formula  space group  functional  result
MnMoWNb  F-43m  DFT-r2SCAN  minimum niobium–manganese bond distance d_min 2.69 angstrom; minimum niobium–molybdenum bond distance d_min 2.69 angstrom; minimum tungsten–molybdenum bond distance d_min 2.69 angstrom
ZrFe4Ir  F-43m  DFT-r2SCAN  interband part of Im ε(ω) at a photon energy of 0.5 eV 52; interband part of Im ε(ω) at a photon energy of 0.75 eV 54; interband part of Im ε(ω) at a photon energy of 1 eV 50; interband part of Im ε(ω) at a photon energy of 1.25 eV 34; interband part of Im ε(ω) at a photon energy of 1.5 eV 39; interband part of Im ε(ω) at a photon energy of 2 eV 26
Rh2Ru3Ni  P-1  DFT-r2SCAN  plasma energy 3.64 eV; Fermi velocity vF (rms) 2.47 ×10⁵ m/s; interconnect figure of merit ρλ 10.3 ×10⁻¹⁶ Ω m²; ħω_p,min 3.40 eV; maximum plasma energy ħω_p 3.91 eV; ρ × λ (best axis) 8.72 ×10⁻¹⁶ Ω m²
C10H18N2O7Zn  P-1  r²SCAN+rVV10  in-plane effective electron mass m*e,∥ 11 mₑ; n-type DOS effective mass 5.3 mₑ; effective density of states for electrons at room temperature 3.1e+20 cm⁻³; energy of the next conduction band above the lowest one 0.02 eV; mh* 13 mₑ; in-plane hole effective mass m*h,∥ 12 mₑ
GaAg2SrF8  P2/m  DFT-r2SCAN  effective mass of holes in the b direction 3.8 mₑ; hole effective mass at 2° from the normal to the ab plane 4.9 mₑ
AuTi3O  Pm-3m  DFT-r2SCAN  ⟨q_Bader⟩(Ti) 1.31 e; ⟨q_Bader⟩(Au) -2.38 e; ⟨q_Bader⟩(O) -1.56 e
Co9GdSi4  I4/mcm  DFT-r2SCAN  ⟨q_Bader⟩(Gd) 1.69 e; ⟨q_Bader⟩(Co) -0.26 e; ⟨q_Bader⟩(Si) 0.16 e
SnPt7P2  I4/mmm  DFT-r2SCAN  Pt-5d N(EF) per eV per Pt atom 0.18; Sn-5s N(EF) per eV per Sn atom 0.057; Sn-5p N(EF) per eV per Sn atom 0.16; P-3p N(EF) per eV per P atom 0.20
C31H41ClCuN5O  P1  r²SCAN+rVV10  volume per atom 8.9 Å³ per atom
GaNb2Sb3  P-4m2  DFT-r2SCAN  Fermi-level DOS including spin-orbit effects 0.25 per eV per atom
TiIr5  Cmmm  DFT-r2SCAN  reflectance at 450 nm 66 %; reflectance at 550 nm 66 %; reflectance at 633 nm 66 %; reflectance at 650 nm 67 %
Al5Pd6Ti  Immm  DFT-r2SCAN  wavelength of the dip in R(λ) 400 nm; reflectance R(λ_dip) 30 %
HfNi2ZnSb2  I-42d  DFT-r2SCAN  magnitude of the Ni quadrupole coupling constant 3.42 MHz; Ni NQR frequency ν_NQR (highest line) 1.89 MHz; Vzz(Zn) 0.22 ×10²¹ V/m²; EFG asymmetry parameter η at the Zn site 0.00; magnitude of the Zn quadrupole coupling constant 0.653 MHz; Zn NQR frequency ν_NQR (highest line) 0.196 MHz
BaMnB2O6  R-3  r²SCAN+U  magnitude of the Mn quadrupole coupling constant 2.35 MHz; Mn NQR frequency ν_NQR (highest line) 0.704 MHz; Vzz(B) 2.76 ×10²¹ V/m²; EFG asymmetry parameter η at the B site 0.00; magnitude of the B quadrupole coupling constant 2.71 MHz; B NQR frequency ν_NQR (highest line) 1.35 MHz
Pd6La2B  R-3m  DFT-r2SCAN  volume per atom 17.5 Å³ per atom
Sc10Sb3Te3  P-62m  DFT-r2SCAN  N(EF) 0.49 per eV per atom